Calculated properties

When chd adsorbed on Ru(0001) precovered with 1.3 cod per nm² (1.59 nm² cell, chd: 1,3-cyclohexadiene, cod: 1,5-cyclooctadiene) is calculated with r2SCAN+rVV10//rev-vdW-DF2 (remark: the same calculation in rev-vdW-DF2 missed its lab check on clean surfaces; an adsorbed state may be short-lived; the clean surface's cell may differ in width), the change in adsorption energy from the clean surface (positive if weaker) is 0.50 eV.
When Co(acac)3 adsorbed on Co/Si-terminated CoSi(100) precovered with 10.2 H per nm² (1.56 nm² cell, acac: acetylacetonate) is calculated with r2SCAN+rVV10//rev-vdW-DF2 (remark: the same calculation in rev-vdW-DF2 missed its lab check on clean surfaces; the slab's lower magnetic state isn't used; it binds differently on the clean surface), the change in adsorption energy from the clean surface (positive if weaker) is 1.77 eV.
When CH2CHCH2-precovered Ir(211) (2.2 CH2CHCH2 per nm²) with adsorbed Ir(CH2CHCH2)(CO)3 (surface cell area 1.82 nm²) is calculated with optB88-vdW//rev-vdW-DF2 (remark: the same calculation in rev-vdW-DF2 missed its lab check on clean surfaces; it may split as it lands; an adsorbed state may be short-lived), the change in adsorption energy from the clean surface (positive if weaker) is 0.44 eV.
We ran rev-vdW-DF2 on further Al atom added to Mo(110) with an existing Al coverage of 14.3 atoms nm⁻² (surface cell area 1.75 nm²) (remark: this method missed its lab check on clean surfaces; the clean surface's cell may differ in width) and found that its change in adsorption energy from the clean surface (positive if weaker) is 0.51 eV.
When Ti(C6H6)2(ads) on C54-TiSi2(111) (Si-term., 13.2 H/nm² preadsorbed) (surface cell area 1.82 nm²) is calculated with RPBE//rev-vdW-DF2 (remark: the same calculation in rev-vdW-DF2 missed its lab check on clean surfaces; the surface itself rearranges; the layer rearranges into a lower form than its reference; the layer has a lower arrangement that the search missed; the search may have missed a lower arrangement of the layer; may include a further rebuilding of the surface; it binds differently on the clean surface), the change in adsorption energy from the clean surface (positive if weaker) is 0.06 eV.
When NH-precovered Rh(111) (7.9 NH per nm²) with adsorbed H2 (surface cell area 1.01 nm²) is calculated with optB88-vdW//rev-vdW-DF2 (remark: the same calculation in rev-vdW-DF2 missed its lab check on clean surfaces; it may split as it lands; it binds differently on the clean surface), the change in adsorption energy from the clean surface (positive if weaker) is 0.27 eV.
When SiH3SiH2SiH2 adsorbed on Ru/Si-terminated CsCl-type RuSi(110) precovered with 12.3 O per nm² (0.97 nm² cell) is calculated with r2SCAN+rVV10//rev-vdW-DF2 (remark: the same calculation in rev-vdW-DF2 missed its lab check on clean surfaces; the surface itself rearranges; the layer rearranges into a lower form than its reference; an adsorbate has partly split; the search may have missed a lower arrangement of the layer; may include a further rebuilding of the surface), the change in adsorption energy from the clean surface (positive if weaker) is 3.28 eV.
We ran rev-vdW-DF2 on Al(CH3)2Cl adsorbed on Al/Ni-terminated NiAl(110) precovered with 1.2 iPr-dad per nm² (1.64 nm² cell, iPr-dad: 1,4-diisopropyl-1,4-diazabutadiene) (remark: this method missed its lab check on clean surfaces; the clean surface's cell may differ in width) and found that its change in adsorption energy from the clean surface (positive if weaker) is -0.22 eV.